First-principles data

aqueous cleavage of the Si-O bond of Si(OH)2F-OH by HF2⁻ with NH4⁺, extra explicit H2O: 3, etchant: 1 mol/L, preassociated, mechanism: associative | PBE0-D3(BJ)/SMD//B3LYP-D4 (remark: this method missed its lab check) | Gibbs free energy barrier at 25 °C (largest rise from the reactants or any preceding minimum) 35.5 kJ/mol | base-10 logarithm of the per-bond Eyring rate in s⁻¹ at 25 °C and a pre-associated etchant concentration of 1 mol L⁻¹ 6.6